acetic acid molecule adsorbed on the bare (110) surface of InAs, non-dissociative adsorption, θ = 0.64 nm⁻² / r2SCAN+rVV10 in VASP (remark: this method missed its lab check) / adsorption energy, negative when adsorption is favourable: -1.03 eV
bixbyite In2O3 [Ia-3], Hf on In's site next to a vacancy of In, charge -1, spin 1/2, on the In site with 6 O at a mean 2.18 Å and the In site with 6 O at a mean 2.19 Å, about C1 symmetry, nucleus: In with 6 O at 2.06 to 2.30 Å, 2.3 Å from the atom with the most spin / PBEsol on HSE06 geometries (remark: this charge is never the stable one; the isotropic part lacks core polarization) / isotropic part of the ¹¹⁵In hyperfine interaction: -131 MHz / axial component of the ¹¹⁵In hyperfine tensor, (A∥ − a_iso)/2: -2.14 MHz
ordered Hf0.5Zr0.5O2 [Pc, #7], tantalum substituting for hafnium, total spin moment of 1 μB in the 0 charge state and 2 μB in the -1 charge state / r²SCAN (remark: the host also self-traps holes; such energies were too low in their lab check) / classical (Franck-Condon) emission energy for radiative hole capture at charge -1: 3.51 eV
rearranged form of bare monoclinic ZrO2(001), after replacing 2.8 O per nm² by S, reaction O(surface) + 1/2 S2(g) → S(surface) + 1/2 O2(g), 1.07 nm² supercell / rev-vdW-DF2//r2SCAN+rVV10 (remark: not checked against measurements) / mean differential reaction energy over the range from zero to this coverage: 1.46 eV